We ran DFT (r2SCAN) on RbKMgH4 in Cmcm and found that its volume is 16.5 Å^3/atom.

When EuSn3I8 in R-3m is calculated with r²SCAN+rVV10, the volume is 41.3 Å^3/atom.

When orthorhombic intermetallic BaPtCuGa5 in Imm2, No. 44 is calculated with DFT (r2SCAN), the volume is 19.3 Å^3/atom.

When tetragonal tantalum iridium gallium antimonide Ta2Ir2GaSb in I-42d, No. 122 is calculated with DFT (r2SCAN), the volume is 18.9 Å^3/atom.

We ran DFT (r2SCAN) on CaMnTa2N4 in Cmcm and found that its volume is 11.4 Å^3/atom.

When monoclinic Tl3O2H in C2/m, No. 12 is calculated with r²SCAN+rVV10, the volume is 20.6 Å^3/atom.

We ran DFT (r2SCAN) on monoclinic intermetallic In8GaBi2 in C2/m, No. 12 and found that its volume is 28.1 Å^3/atom.

When monoclinic yttrium scandium selenide YSc5Se6 in C2/m, No. 12 is calculated with DFT (r2SCAN), the volume is 21.0 Å^3/atom.